Hf2Ta3Si4 [P21/c], (100) surface, 12.8 Å film / DFT (r2SCAN) / γ_surf 2.01 J/m^2
Rb₂CuTaS₄ [Fddd, #70], neutral S vacancy (V_S), 32-atom supercell, elemental reference states / DFT (r2SCAN) / defect formation energy 3.79 eV